Simulation summary

crystal; system; theory; remark; result
bare Cu(111); "bis(ethylcyclopentadienyl)ruthenium adsorbed on a full inhibitor layer of butanethiol (bound by BuSH → C4H9S* + ½ H2; 6.1 per nm²), less one molecule per cell,, 1.48 nm² cell, gas at 10 Pa"; transition-state theory on rev-vdW-DF2//r²SCAN+rVV10; "not checked against measurements; with estimated vibrations"; log10 θ_eq of the intact molecule at 250 °C, neglecting reactions -8.6
clean TiN (100) facet; "tricarbonyl(trimethylenemethane)ruthenium adsorbed on a full inhibitor layer of HCOOH (bound by HCOOH → CHO2* + ½ H2; 5.6 per nm²), 1.78 nm² surface unit cell, gas-phase pressure of 10 Pa"; transition-state theory on rev-vdW-DF2//r²SCAN+rVV10; "not checked against measurements; with estimated vibrations"; log10 θ_eq of the intact molecule at 250 °C, neglecting reactions -10.1
bare Ru(0001); "tricarbonyl(trimethylenemethane)ruthenium adsorbed on a full inhibitor layer of butanal (bound by butanal → C4H7O* + ½ H2; 3.8 per nm²), 1.57 nm² cell, gas at 10 Pa"; transition-state theory on optB88-vdW//r²SCAN+rVV10; "not checked against measurements; with estimated vibrations"; log10 θ_eq of the intact molecule at 250 °C, neglecting reactions -7.4
clean W(110); "dichlorobis(cyclopentadienyl)hafnium adsorbed on a full inhibitor layer of bis(dimethylamino)dimethylsilane (bound by SiMe2(NMe2)2 → SiC4H12N* + C2H6N*; 1.3 per nm²), 1.48 nm² surface unit cell, gas-phase pressure of 10 Pa"; transition-state theory on r²SCAN+rVV10; "not checked against measurements; the inhibitors move aside, over an unknown barrier; with estimated vibrations"; log10 θ_eq of the intact molecule at 250 °C, neglecting reactions -10.3
amorphous Si3N4 with 4.3×10¹⁴ cm⁻² NH2 and 4.3×10¹⁴ cm⁻² NH; "tricarbonyl(trimethylenemethane)ruthenium adsorbed on a full inhibitor layer of butyltrihydroxysilane (bound by Si(nBu)(OH)3 + NH2* → SiC4H11O3* + NH3; 3.4 per nm²), less one molecule per cell,, 1.16 nm² surface unit cell, gas-phase pressure of 10 Pa"; transition-state theory on rev-vdW-DF2//r²SCAN+rVV10; "not checked against measurements; one patch of a glass that a learned potential made; the reference layer relaxed to a lower form; the slab has a lower form; with estimated vibrations"; log10 θ_eq of the intact molecule at 250 °C, neglecting reactions -8.3
clean Mo(110); "HfCl4 adsorbed on a full inhibitor layer of bis(dimethylamino)dimethylsilane (bound by SiMe2(NMe2)2 → SiC6H17N2* + ½ H2; 2.0 per nm²), less one molecule per cell,, 1.54 nm² surface unit cell, gas-phase pressure of 10 Pa"; transition-state theory on r²SCAN+rVV10; "not checked against measurements; with estimated vibrations"; log10 θ_eq of the intact molecule at 250 °C, neglecting reactions 0.0
methylated amorphous SiO2 with 2.8 Si-CH3/nm² and 1.4 OH/nm² (model of SiOCH); "bis(diethylamino)silane adsorbed on a full inhibitor layer of (dimethylamino)trimethylsilane (bound by SiMe3(NMe2) + H* → SiC3H9* + C2H7N; 0.7 per nm²), 1.45 nm² surface unit cell, gas-phase pressure of 10 Pa"; transition-state theory on HSE06-D3(BJ)//r²SCAN+rVV10; "not checked against measurements; one patch of a glass that a learned potential made; the slab may have a lower form; with estimated vibrations"; log10 θ_eq of the intact molecule at 250 °C, neglecting reactions -7.3
OH-terminated amorphous TiO2 (4.1 OH nm⁻²); "MoO2Cl2 adsorbed on a full inhibitor layer of ethanol (bound by EtOH + OH* → C2H5O* + H2O; 4.1 per nm²), 1.46 nm² surface unit cell, gas-phase pressure of 10 Pa"; transition-state theory on r²SCAN+rVV10; "not checked against measurements; one patch of a glass that a learned potential made; with estimated vibrations"; log10 θ_eq of the intact molecule at 400 °C, neglecting reactions -5.6